Relaxed structures from a DFT study of O at the Σ5 (310)[001] symmetric tilt grain boundary in bcc W

They can include metastable forms and reference structures, such as a clean host or a free molecule. Learned potentials proposed many of the starting structures, and made any amorphous part.

A slab (OW130), relaxed in r2SCAN with the first 15 atoms held:
131
Lattice="7.9225 5.0106 0 -7.9225 5.0106 0 0 0 37.97" pbc="T T F"
W -0.352 1.51 18.25
W -5.105 6.521 18.25
W -1.937 6.521 18.25
W 1.232 6.521 18.25
W 4.401 6.521 18.25
W -6.332 4.482 19.484
W -3.163 4.482 19.484
W 0.006 4.482 19.484
W 3.174 4.482 19.484
W 6.343 4.482 19.484
W 0.369 1.511 20.71
W -4.384 6.522 20.71
W -1.216 6.522 20.71
W 1.953 6.522 20.71
W 5.122 6.522 20.71
W -6.63 5.438 6.496
W -3.46 5.437 6.496
W -0.291 5.438 6.496
W 2.877 5.438 6.496
W 6.046 5.438 6.496
W -5.048 3.553 7.309
W -1.879 3.553 7.309
W 1.29 3.553 7.309
W 4.459 3.553 7.309
W -0.294 8.564 7.309
W -0.292 1.512 8.281
W -5.046 6.523 8.281
W -1.877 6.523 8.281
W 1.292 6.523 8.281
W 4.461 6.523 8.281
W -6.628 4.501 9.321
W -3.459 4.501 9.321
W -0.291 4.501 9.321
W 2.878 4.501 9.321
W 6.047 4.501 9.321
W -1.875 2.493 10.307
W 1.294 2.493 10.307
W -3.459 7.503 10.307
W -0.29 7.503 10.307
W 2.879 7.503 10.307
W -0.294 0.499 11.31
W -5.047 5.51 11.31
W -1.878 5.51 11.31
W 1.291 5.51 11.31
W 4.46 5.51 11.31
W -3.465 3.51 12.311
W -0.296 3.51 12.311
W 2.873 3.51 12.311
W -1.881 8.521 12.311
W 1.288 8.521 12.311
W -1.875 1.504 13.316
W 1.294 1.504 13.316
W -3.459 6.515 13.316
W -0.29 6.515 13.316
W 2.879 6.515 13.316
W -5.042 4.514 14.317
W -1.873 4.514 14.317
W 1.296 4.514 14.317
W 4.465 4.514 14.317
W -0.289 9.525 14.317
W -3.462 2.516 15.304
W -0.293 2.516 15.304
W 2.876 2.516 15.304
W -1.878 7.527 15.304
W 1.291 7.527 15.304
W -6.63 5.504 16.316
W -3.461 5.504 16.316
W -0.292 5.504 16.316
W 2.877 5.504 16.316
W 6.046 5.504 16.316
W -5.04 3.517 17.337
W -1.871 3.517 17.336
W 1.298 3.517 17.337
W 4.467 3.517 17.337
W -0.286 8.528 17.337
W -4.455 3.519 21.631
W -1.286 3.519 21.63
W 1.883 3.518 21.631
W 5.052 3.518 21.632
W 0.298 8.53 21.63
W 0.302 5.506 22.649
W 6.641 5.506 22.649
W -6.035 5.506 22.651
W -2.867 5.505 22.65
W 3.472 5.505 22.65
W -2.864 2.516 23.659
W 0.305 2.517 23.659
W 3.473 2.515 23.659
W -1.282 7.527 23.659
W 1.887 7.527 23.659
W -4.453 4.512 24.65
W -1.283 4.512 24.649
W 1.886 4.513 24.649
W 5.054 4.513 24.649
W 0.3 9.523 24.649
W -1.282 1.505 25.647
W 0.298 6.516 25.647
W 3.469 6.517 25.646
W 1.885 1.506 25.652
W -2.87 6.516 25.652
W -2.864 3.509 26.66
W 0.303 3.506 26.657
W 3.474 3.508 26.653
W -1.278 8.517 26.657
W 1.89 8.52 26.659
W 1.881 5.504 27.646
W 5.067 5.503 27.646
W 0.302 0.488 27.654
W -4.448 5.5 27.657
W -1.277 5.499 27.654
W -1.275 2.494 28.647
W 0.299 7.504 28.647
W 3.473 7.501 28.638
W 1.881 2.502 28.654
W -2.858 7.512 28.653
W 3.469 4.527 29.644
W -6.052 4.499 29.689
W -2.853 4.499 29.69
W 0.296 4.528 29.688
W 6.644 4.529 29.688
W -4.453 6.511 30.574
W 0.327 1.557 30.656
W 1.869 6.54 30.66
W 5.07 6.54 30.659
W -1.31 6.569 30.655
W -4.449 3.417 31.446
W -1.242 3.431 31.468
W 0.266 8.442 31.467
W 2.033 3.489 31.586
W 4.914 3.487 31.584
O 3.473 3.625 32.871

A slab (OW130), relaxed in r2SCAN with the first 15 atoms held:
131
Lattice="7.9225 5.0106 0 -7.9225 5.0106 0 0 0 37.97" pbc="T T F"
W -0.352 1.51 18.25
W -5.105 6.521 18.25
W -1.937 6.521 18.25
W 1.232 6.521 18.25
W 4.401 6.521 18.25
W -6.332 4.482 19.484
W -3.163 4.482 19.484
W 0.006 4.482 19.484
W 3.174 4.482 19.484
W 6.343 4.482 19.484
W 0.369 1.511 20.71
W -4.384 6.522 20.71
W -1.216 6.522 20.71
W 1.953 6.522 20.71
W 5.122 6.522 20.71
W -6.628 5.441 6.496
W -3.458 5.441 6.496
W -0.29 5.441 6.496
W 2.879 5.441 6.496
W 6.049 5.441 6.496
W -5.046 3.556 7.309
W -1.877 3.556 7.309
W 1.292 3.556 7.309
W 4.461 3.556 7.309
W -0.292 8.567 7.309
W -0.29 1.515 8.282
W -5.044 6.526 8.282
W -1.875 6.526 8.282
W 1.294 6.526 8.282
W 4.463 6.526 8.282
W -6.626 4.504 9.321
W -3.458 4.504 9.321
W -0.289 4.504 9.321
W 2.88 4.504 9.321
W 6.049 4.504 9.321
W -1.873 2.495 10.307
W 1.296 2.495 10.307
W -3.457 7.506 10.307
W -0.289 7.506 10.307
W 2.881 7.506 10.307
W -0.292 0.502 11.31
W -5.045 5.512 11.31
W -1.876 5.512 11.31
W 1.292 5.512 11.31
W 4.461 5.512 11.31
W -3.464 3.512 12.311
W -0.295 3.512 12.311
W 2.874 3.512 12.311
W -1.879 8.523 12.311
W 1.29 8.523 12.311
W -1.873 1.506 13.316
W 1.296 1.506 13.316
W -3.458 6.517 13.316
W -0.289 6.517 13.316
W 2.88 6.517 13.316
W -5.041 4.516 14.317
W -1.872 4.516 14.317
W 1.297 4.516 14.317
W 4.466 4.516 14.317
W -0.288 9.526 14.317
W -3.461 2.518 15.304
W -0.292 2.518 15.304
W 2.877 2.518 15.304
W -1.877 7.528 15.304
W 1.292 7.528 15.304
W -6.629 5.505 16.316
W -3.46 5.505 16.316
W -0.291 5.505 16.316
W 2.878 5.505 16.316
W 6.047 5.505 16.316
W -5.039 3.518 17.337
W -1.87 3.518 17.337
W 1.299 3.518 17.337
W 4.467 3.518 17.337
W -0.286 8.529 17.337
W -4.456 3.519 21.631
W -1.286 3.519 21.631
W 1.883 3.519 21.631
W 5.051 3.519 21.632
W 0.298 8.53 21.631
W -6.035 5.506 22.649
W -2.867 5.506 22.649
W 0.302 5.506 22.65
W 3.472 5.506 22.651
W 6.641 5.506 22.65
W -2.865 2.517 23.659
W 0.304 2.516 23.658
W 3.473 2.516 23.659
W -1.282 7.527 23.658
W 1.888 7.528 23.659
W -1.283 4.513 24.65
W 1.886 4.514 24.649
W 5.053 4.514 24.649
W 0.3 9.523 24.65
W -4.453 4.513 24.652
W -1.285 1.507 25.647
W 0.3 6.517 25.647
W 3.469 6.518 25.649
W 1.886 1.506 25.65
W -2.87 6.516 25.65
W 0.302 3.507 26.65
W -2.866 3.509 26.66
W 3.473 3.506 26.656
W -1.278 8.518 26.65
W 1.891 8.52 26.66
W 0.303 0.489 27.652
W -4.449 5.503 27.668
W -1.278 5.5 27.652
W 1.887 5.505 27.654
W 5.06 5.504 27.654
W -1.281 2.502 28.642
W 0.303 7.512 28.642
W 1.888 2.502 28.653
W -2.865 7.513 28.654
W 3.473 7.503 28.653
W -6.036 4.515 29.697
W -2.869 4.516 29.697
W 0.295 4.539 29.666
W 3.469 4.524 29.672
W 6.646 4.539 29.667
W 0.313 1.575 30.63
W -1.297 6.585 30.63
W -4.453 6.525 30.659
W 1.872 6.55 30.676
W 5.066 6.549 30.675
W -4.449 3.403 31.473
W 1.912 3.439 31.533
W 5.033 3.44 31.532
W -1.234 3.469 31.46
W 0.258 8.478 31.46
O 3.472 2.708 32.546

A slab (OW129), relaxed in r2SCAN with the first 15 atoms held:
130
Lattice="7.9225 5.0106 0 -7.9225 5.0106 0 0 0 37.97" pbc="T T F"
W -0.352 1.51 18.25
W -5.105 6.521 18.25
W -1.937 6.521 18.25
W 1.232 6.521 18.25
W 4.401 6.521 18.25
W -6.332 4.482 19.484
W -3.163 4.482 19.484
W 0.006 4.482 19.484
W 3.174 4.482 19.484
W 6.343 4.482 19.484
W 0.369 1.511 20.71
W -4.384 6.522 20.71
W -1.216 6.522 20.71
W 1.953 6.522 20.71
W 5.122 6.522 20.71
W -6.628 5.438 6.496
W -3.459 5.438 6.496
W -0.29 5.438 6.496
W 2.879 5.438 6.496
W 6.048 5.438 6.496
W -5.046 3.554 7.309
W -1.877 3.554 7.309
W 1.292 3.554 7.309
W 4.461 3.554 7.309
W -0.292 8.564 7.309
W -0.291 1.513 8.281
W -5.044 6.524 8.281
W -1.875 6.524 8.281
W 1.294 6.524 8.281
W 4.463 6.524 8.281
W -6.627 4.501 9.321
W -3.458 4.501 9.321
W -0.289 4.501 9.321
W 2.88 4.502 9.321
W 6.049 4.501 9.321
W -1.873 2.493 10.307
W 1.296 2.493 10.307
W -3.458 7.504 10.307
W -0.289 7.504 10.307
W 2.88 7.504 10.307
W -0.292 0.499 11.31
W -5.046 5.51 11.31
W -1.877 5.51 11.31
W 1.292 5.51 11.31
W 4.461 5.51 11.31
W -3.464 3.51 12.31
W -0.295 3.51 12.311
W 2.874 3.51 12.311
W -1.88 8.521 12.311
W 1.289 8.521 12.311
W -1.874 1.505 13.316
W 1.295 1.505 13.316
W -3.458 6.515 13.316
W -0.289 6.515 13.316
W 2.88 6.515 13.316
W -5.042 4.514 14.317
W -1.872 4.514 14.317
W 1.296 4.514 14.317
W 4.465 4.514 14.317
W -0.288 9.525 14.317
W -3.462 2.517 15.304
W -0.293 2.517 15.304
W 2.876 2.517 15.304
W -1.877 7.527 15.304
W 1.292 7.527 15.304
W -6.629 5.504 16.316
W -3.46 5.504 16.316
W -0.291 5.504 16.317
W 2.878 5.504 16.317
W 6.047 5.504 16.316
W -5.04 3.517 17.336
W -1.871 3.517 17.336
W 1.299 3.517 17.337
W 4.468 3.517 17.337
W -0.286 8.528 17.337
W -4.455 3.521 21.631
W -1.287 3.52 21.63
W 1.883 3.519 21.633
W 5.052 3.519 21.63
W 0.298 8.531 21.633
W -6.036 5.506 22.649
W 0.302 5.506 22.649
W 3.471 5.507 22.65
W -2.867 5.508 22.651
W 6.641 5.506 22.65
W -2.865 2.517 23.658
W 0.302 2.518 23.659
W 3.471 2.516 23.66
W -1.282 7.525 23.661
W 1.889 7.528 23.659
W -4.453 4.512 24.648
W -1.284 4.511 24.646
W 5.055 4.516 24.649
W 1.883 4.515 24.651
W 0.3 9.527 24.653
W -1.286 1.506 25.648
W 1.884 1.509 25.644
W 0.302 6.516 25.645
W 3.473 6.516 25.649
W -2.866 6.519 25.658
W 3.48 3.504 26.648
W -2.863 3.514 26.657
W 0.306 3.512 26.659
W -1.282 8.512 26.652
W 1.885 8.516 26.651
W -4.453 5.504 27.639
W -1.286 5.51 27.639
W 0.297 0.49 27.659
W 1.892 5.498 27.656
W 5.056 5.496 27.66
W -1.286 2.504 28.64
W 1.89 2.499 28.637
W 0.306 7.504 28.647
W 3.478 7.51 28.63
W -2.858 7.523 28.694
W -6.008 4.549 29.67
W -2.856 4.53 29.711
W 0.305 4.521 29.702
W 3.488 4.51 29.676
W 6.662 4.518 29.651
W -1.249 6.533 30.645
W -4.551 6.583 30.56
W 1.938 6.57 30.593
W 5.062 6.57 30.636
W 0.282 1.519 30.652
W -4.44 3.444 31.456
W -1.308 3.366 31.488
W 1.847 3.486 31.459
W 0.296 8.471 31.523
O -0.971 7.371 32.413
